- Si4Ge3Sn in Amm2, neutral missing silicon atom (VSi) (next to 2 Ge, 1 Si and 1 Sn), relative to the pure elements, supercell of 32 atoms: HSE06 (remark: doubtful: it includes the strain energy of another functional's geometry) formation energy 1.9 eV
- Zn4S3Se in Cm, neutral S vacancy (site 5 of 6), 32-atom cell, from the pure elements: PBEsol formation energy 3.8 eV
- AuLaSi in P6_3/mmc, neutral lanthanum self-interstitial (La_i), relative to the pure elements, supercell of 24 atoms: PBEsol formation energy 1.9 eV
- Ca4LaSe5 in I4/mmm, neutral Se vacancy (next to 6 Ca), 30-atom cell, from the pure elements: HSE06 (remark: doubtful: it includes the strain energy of another functional's geometry) formation energy 4.9 eV
- SnIn6Au2 in P-3m1, neutral missing gold atom (VAu), relative to the pure elements, supercell of 36 atoms: BEEF-vdW (remark: doubtful: it includes the strain energy of another functional's geometry) formation energy 0.6 eV
- YPdBC in P4/nmm, neutral B vacancy, 32-atom cell, from the pure elements: PET-MAD-S 1.6 (machine-learned potential) formation energy 2.7 eV
- Au3RhHf2 in P4mm, neutral missing gold atom (VAu) (next to 1 Au, 5 Hf and 4 Rh), relative to the pure elements, supercell of 24 atoms: LDA (remark: doubtful) formation energy 2.1 eV
- NiCo6Fe2Y3 in C2/m, neutral missing iron atom (VFe), relative to the pure elements, supercell of 36 atoms: PBEsol (remark: doubtful: it relaxed to a cell whose proportions differ from the given one's by over 8%) formation energy 1.1 eV